According to HSE06 hybrid DFT, (Sr, Hf)-codoped w-GaN with Sr on 25% and Hf on 25% of cation sites (no applied stress, one SQS realization with cell contents Ga24Sr12Hf12N48) (remark: not checked against measurements) has a cell parameter a of 3.499 Å and a c of 5.423 Å.
At the RPBE//rev-vdW-DF2 level, CH3 overlayer on Rh(211) (periodic surface cell of 1.07 square nanometres) (remark: at best metastable in rev-vdW-DF2) shows an adsorption energy per adsorbate averaged over the adlayer, 11.2 per square nanometre, negative if bound of -0.96 eV.
According to r2SCAN + Boltzmann transport, Si-terminated C54 TiSi2(111) with a flat, clean surface (cut with its top layer 0.33 Å above the next (Ti) layer, primitive surface cell, with a the shortest axis and c the longest) (remark: this method missed its lab check on pure metals) has a non-specularity 1 − p of electron scattering (0 if specular) of 0.478, an excess resistivity × film thickness per surface, thick-film limit, mean over current directions of 11.65 μΩ cm nm, a (ρ_film − ρ_0)·t/2 for a thick film with two identical surfaces, j ∥ [1-10] of 12.11 μΩ cm nm, an added resistivity times thickness per surface of a thick film (current perpendicular to [1-10]) of 11.19 μΩ cm nm, a complement of the specularity parameter, 1 - p, before structural relaxation (0 for specular scattering) of 0.489 and a resistivity increase due to surface scattering times film thickness, per surface, for thick films with specularity set to zero of 24.38 μΩ cm nm.
At the r2SCAN meta-GGA level, a Ga atom (bonded to 5 O; to 6 O without the defect; 2.29 Å from the defect) at an O vacancy (charge 0; the missing O was bonded to 4 Ga; nearest metals Ga at 1.5 Å, Ga at 1.8 Å, Ga at 2.3 Å, Ga at 2.3 Å and Ga at 3.4 Å) in Ga2O3 in the amorphous state (remark: such values missed their lab check; a learned potential made the glass) shows a nuclear quadrupole coupling constant C_Q of ⁷¹Ga of -16.2 MHz and an electric field gradient asymmetry parameter of 0.24.
At the HISS level, an O vacancy with added 2 F near the interface of amorphous Al2O3 on amorphous In3GaZn2O8 (5.2 Å into the amorphous Al2O3 from interface 1) (remark: one site in one model; not checked against measurements) shows a binding energy against dissociation into 2 free F atoms (positive = bound), with charge 0 conserved of 12.40 eV.
According to r2SCAN+rVV10, a surface O atom (bonded to 3 Ti; 2.0 Å below the surface's top heavy atom; one of 6 alike) of fluorinated anatase TiO2(101), with 5.2 terminal F and 5.2 bridging F per nm² has a shortest O–Ti bond length of 1.93 Å and a maximum O–Ti bond length of 2.00 Å.
At the r2SCAN+rVV10 level, an unsupported (0001) nanosheet of 3 cation layers taken from the wurtzite polymorph of ZnO (P6_3mc) (bare, faces named by its polarization as cut) (remark: not checked against measurements; the film left that phase as it relaxed, and what it became depends on the search) shows a half the slab's total excess 2D stress along the 3.23 Å lattice vector (tensile positive) of -5.52 N/m, an excess in-plane normal force per unit width per face perpendicular to the 3.23 Å cell edge (positive in tension) of -5.52 N/m and a magnitude of the excess stress σ_xy per face (x along the 3.23 Å cell edge) of 0.00 N/m.
At the B2GP-PLYP-D3(BJ)//ωB97X-D3(BJ) level, gaseous RhO3 (name: rhodium trioxide) (remark: not checked against measurements; the double hybrid and the other functionals disagree) shows an E(neutral) − E(anion) with both at the neutral equilibrium geometry of 4.62 eV, an EA_adiab of 4.83 eV and a VDE (anion) of 4.99 eV.